ωB97M-V//r2SCAN+rVV10 run on amorphous Ta2O5 with 4.7 OH per nm², carrying the product of O-H* + Mo(C6H6)2 → O-Mo(C6H6)(C6H6·H)*, H2 adsorbed, 1.27 nm² cell (remark: not checked against measurements; one patch of a glass that a learned potential made; the slab has a lower form) finished: molecular adsorption energy (negative if bound) = -0.09 eV
transition-state theory on rev-vdW-DF2//r2SCAN+rVV10 run on clean (0001) facet of Ru, reaction Ru(EtCp)2 → C14H17Ru* + H* (by C-H scission; Ru(EtCp)2 = bis(ethylcyclopentadienyl)ruthenium) at a full inhibitor layer of 1-octanethiol (bound by OctSH → C8H17S* + ½ H2; 5.7 per nm²), less one molecule per cell,, 1.57 nm² cell, gas at 10 Pa (remark: not checked against measurements; an unconfirmed saddle; the reference layer relaxed to a lower form; with estimated vibrations) finished: Arrhenius activation energy of the reaction from the adsorbed state (250 °C) = 1.62 eV, log10 of the rate constant of the reaction from the adsorbed state in s⁻¹ (250 °C) = -2.8, log10 of the reverse rate constant in s⁻¹ (250 °C) = 8.6, log10 of the reaction probability per collision (250 °C) = -17.4
transition-state theory on ωB97M-V//r2SCAN+rVV10 run on amorphous HfO2 surface bearing 6.7 OH groups per nm², tetrakis(dimethylamido)hafnium adsorbed on a full inhibitor layer of FC6H4NH2 (bound by FC6H4NH2 + OH* → C6H5NF* + H2O; 3.3 per nm²), less one molecule per cell,, 1.19 nm² cell (remark: not checked against measurements; one patch of a glass that a learned potential made; with estimated vibrations) finished: Arrhenius activation energy of molecular desorption (250 °C) = 1.19 eV, log10 of the rate constant of molecular desorption in s⁻¹ (150 °C) = 4.9, log10 of the rate constant of molecular desorption in s⁻¹ (250 °C) = 7.6, log10 of the rate constant of molecular desorption in s⁻¹ (350 °C) = 9.4
r2SCAN+rVV10 run on bare TiN(100) slab, reaction Hf(MeCp)2Me2 → Hf(MeCp)2Me* + Me* (Hf(MeCp)2Me2 = dimethylbis(methylcyclopentadienyl)hafnium), 1.78 nm² cell (remark: this method missed its lab check on barriers; from a constrained structure, not a true saddle; its electronic state is in doubt) finished: activation barrier (from the adsorbed state) = 1.13 eV, transition-state energy (relative to the separated reactants) = -0.10 eV
transition-state theory on ωB97M-V//r2SCAN+rVV10 run on amorphous SiO2 surface bearing 4.1 OH groups per nm², reaction [C6H5O]* + Ru(EtCp)2 → EtCp* + [C6H5O]Ru(EtCp) (Ru(EtCp)2 = bis(ethylcyclopentadienyl)ruthenium) at a full inhibitor layer of phenol (bound by phenol + OH* → C6H5O* + H2O; 4.1 per nm²), less one molecule per cell,, 1.45 nm² cell, gas at 10 Pa (remark: not checked against measurements; from a constrained structure, not a true saddle; one patch of a glass that a learned potential made; the slab has a lower form; with estimated vibrations) finished: Arrhenius activation energy of the reaction from the adsorbed state (250 °C) = 4.75 eV, log10 of the rate constant of the reaction from the adsorbed state in s⁻¹ (250 °C) = -34.7, log10 of the reaction probability per collision (250 °C) = -43.6
transition-state theory on optB88-vdW//r2SCAN+rVV10 run on clean (110) facet of W, reaction MoCp2H2 → MoH(C5H5)2* + H* (MoCp2H2 = bis(cyclopentadienyl)dihydridomolybdenum) at a full inhibitor layer of bis(dimethylamino)dimethylsilane (bound by SiMe2(NMe2)2 → SiC4H12N* + C2H6N*; 1.3 per nm²), 1.48 nm² cell, gas at 10 Pa (remark: not checked against measurements; assumes that the H is carried off; from a constrained structure, not a true saddle; the inhibitors move aside, over an unknown barrier; the top may be a constrained point on the way into the layer; with estimated vibrations) finished: log10 of the net rate per site in s⁻¹, ignoring competing reactions (150 °C) = -18.7, log10 of the net rate per site in s⁻¹, ignoring competing reactions (250 °C) = -15.2, log10 of the net rate per site in s⁻¹, ignoring competing reactions (350 °C) = -12.8
transition-state theory on optB88-vdW//r2SCAN+rVV10 run on clean (111) facet of Cu, reaction Ru(tmm)(CO)3 → Ru(tmm)(CO)2* + CO* (Ru(tmm)(CO)3 = tricarbonyl(trimethylenemethane)ruthenium) at a full inhibitor layer of p-toluidine (bound by toluidine → C7H8N* + ½ H2; 4.0 per nm²), less one molecule per cell,, 1.48 nm² cell, gas at 10 Pa (remark: not checked against measurements; from a constrained structure, not a true saddle; the inhibitors move aside, over an unknown barrier; the top may be a constrained point on the way into the layer; with estimated vibrations) finished: log10 of the rate constant of the reaction from the adsorbed state in s⁻¹ (250 °C) = 4.5, log10 of the reverse rate constant in s⁻¹ (250 °C) = 4.9, log10 of the forward rate per site in s⁻¹, ignoring the reverse reaction (250 °C) = -2.4
transition-state theory on optB88-vdW//r2SCAN+rVV10 run on clean (110) facet of Mo, MoCl5 adsorbed on a full inhibitor layer of (dimethylamino)dimethyl(octyl)silane (bound by SiMe2(nOct)(NMe2) → SiC12H28N* + ½ H2; 2.6 per nm²), less one molecule per cell,, 1.54 nm² cell, gas at 10 Pa (remark: not checked against measurements; the inhibitors move aside, over an unknown barrier; with estimated vibrations) finished: log10 of the equilibrium fractional coverage by the intact molecule, ignoring reactions (400 °C) = 0.0